Simulation summary

[r2SCAN+rVV10] C6H16Ag2Br4N2 (space group No. 14): calculated Eg = 3.15 eV
[r2SCAN] Ba1 Pt3 Si1 (space group No. 99): calculated Eg = 0.00 eV
[HSE06] Ba3CeAl2O8 (space group P-3m1): calculated Eg = 3.28 eV
[HSE06] Re4 Si7 (space group No. 8): calculated Eg = 0.32 eV; vs observed: ReSi1.75 (alloy): band gap = 0.16 eV (single crystal, thermal gap from resistivity slope above 300 K, current along a, intrinsic resistivity)